1. (213) SnHfRh2 surface in I4/mmm, #139: DFT-r2SCAN work function Φ 4.4 eV